DFT results

## hydroxylated m-ZrO2(-111), bridging OH coverage 4.5 nm⁻², Mo(C6H6)2 adsorbed, in-plane cell area 1.33 nm²
ωB97M-V//r2SCAN+rVV10 results
remark: not checked against measurements; a structure isn't fully relaxed
non-dissociative adsorption energy (negative if bound): -0.99 eV